Ca2BeN2 [I4/mmm], (100) surface, 7.0 Å film by PBEsol+D3(BJ) (remark: doubtful: it includes the strain energy of another functional's geometry) -> surface formation energy 1.7 J m⁻²
B₄RuU [Cmmm], (010) face, 14.0 Å film by r2SCAN -> surface formation energy 2.9 J m⁻²
In₄NiSr [Cmcm], (110) face, 4.3 Å film by PET-OMat-S (machine-learned potential) -> surface formation energy 0.7 J m⁻²
Ba₂Bi₂In₃ [C2/m], (100) face, 5.8 Å film by optB88-vdW (remark: doubtful: it includes the strain energy of another functional's geometry) -> surface formation energy 0.4 J m⁻²
Mo₃N₂ [R3̄m], (101̄1) face, 9.8 Å film by PBEsol -> surface formation energy 2.8 J m⁻²
AlBiO4 [Cmmm], (100) surface, 6.5 Å film by PBEsol -> surface formation energy 1.3 J m⁻²
CoFe₂Ni₃ [Cmmm], (010) face, 10.4 Å film by PBEsol -> surface formation energy 2.7 J m⁻²
Cu₂PdSc₂ [I4/mmm], (101) face, 9.6 Å film by PET-OMat-S (machine-learned potential) -> surface formation energy 1.6 J m⁻²
Ga₄Ir₂Sc [R3̄m], (0001) face, 20.7 Å film by PET-MAD-S 1.6 (machine-learned potential) -> surface formation energy 1.5 J m⁻²
NbIr [Pmma], (001) surface, 14.5 Å film by PET-OMAD-S (machine-learned potential) -> surface formation energy 2.5 J m⁻²
TaIrNiZn [I-4m2], (100) surface, 3.9 Å film by PET-OMat-S (machine-learned potential) -> surface formation energy 2.1 J m⁻²
CGe₄Sn₃ [P3m1], (112̄0) face, 8.1 Å film by r2SCAN -> surface formation energy 0.7 J m⁻²
GaGeMn [I4/mmm], (100) face, 7.8 Å film by LDA (remark: doubtful: it includes the strain energy of another functional's geometry) -> surface formation energy 1.5 J m⁻²
AuBi [Fddd], (010) surface, 9.1 Å film by r2SCAN+SOC (remark: doubtful: it includes the strain energy of another functional's geometry) -> surface formation energy 0.5 J m⁻²
PdZn₂Zr₃ [P4/mmm], (110) face, 9.4 Å film by HISS (remark: doubtful: it includes the strain energy of another functional's geometry) -> surface formation energy 1.8 J m⁻²
CdSe [P4₂/mnm], (100) face, 11.1 Å film by Stillinger-Weber (force field) -> surface formation energy 0.5 J m⁻²
K₅P₂Rb [P3m1], (112̄0) face, 14.1 Å film by PBEsol -> surface formation energy 0.2 J m⁻²
CMgN₂ [I4̄2d], (110) face, 9.5 Å film by CHGNet 0.3.0 (machine-learned potential) (remark: doubtful: the cells may differ in a second way, such as a distortion that only some of them made, so their differences needn't come from the stated change) -> surface formation energy 0.3 J m⁻²
AgInPtSc [F4̄3m], (110) face, 11.6 Å film by r2SCAN -> surface formation energy 1.1 J m⁻²
Cl₃FrTl₂ [I4/mmm], (100) face, 7.0 Å film by PBEsol -> surface formation energy 0.2 J m⁻²
MoSi2-type Ti2Pd [I4/mmm], (101) surface, 11.8 Å film by MACE-MPA-0 (machine-learned potential) -> surface formation energy 2.0 J m⁻²
K₂PdS₂ [Pbam], (100) face, 10.2 Å film by PET-OMAD-S (machine-learned potential) -> surface formation energy 0.5 J m⁻²
La3Zn2Ga [Cmmm], (100) surface, 7.8 Å film by PET-OMAD-S (machine-learned potential) -> surface formation energy 0.7 J m⁻²
Al₂NiPd₃Zr₂ [P3m1], (112̄0) face, 10.5 Å film by PBEsol -> surface formation energy 2.0 J m⁻²
Cu₂Se₃Si [Cmc2₁], (100) face, 11.5 Å film by vdW-DF3-opt1 (remark: doubtful: it includes the strain energy of another functional's geometry) -> surface formation energy 0.3 J m⁻²
RuTi₂ [Cmcm], (110) face, 8.9 Å film by r2SCAN -> surface formation energy 2.6 J m⁻²
Bi₃O₆Sc [P2₁/c], (010) face, 9.2 Å film by r2SCAN+rVV10 -> surface formation energy 0.7 J m⁻²
Ti3GeC [Cmcm], (110) surface, 9.1 Å film by r2SCAN -> surface formation energy 2.6 J m⁻²
Al₃CuNi₃ [R3m], (112̄0) face, 4.0 Å film by PBEsol -> surface formation energy 1.7 J m⁻²
AlAu₄Y₅ [P4/mmm], (110) face, 7.5 Å film by LDA -> surface formation energy 1.4 J m⁻²
CuPt [I4₁/amd], (001) face, 3.8 Å film by r2SCAN -> surface formation energy 2.0 J m⁻²
ScNi2B2C [I4/mmm], (100) surface, 8.4 Å film by vdW-DF3-opt2 (remark: doubtful: it includes the strain energy of another functional's geometry) -> surface formation energy 2.6 J m⁻²